r2SCAN gives LuCuSnS3 (P21/m) an electron effective mass m* of 0.51 m0.
mBJ predicts that ordered Cd$_{0.75}$Zn$_{0.25}$S$_{0.75}$Se$_{0.25}$ (Pm) has an electron effective mass m* of 0.23 m0.
PBEsol predicts that MgY$_{2}$ZrN$_{4}$ (I$\bar{4}$2m) has an electron effective mass m* of 0.81 m0.
r2SCAN predicts that Li$_{3}$AgBr$_{2}$ (I4/mmm) has an electron effective mass m* of 0.09 m0.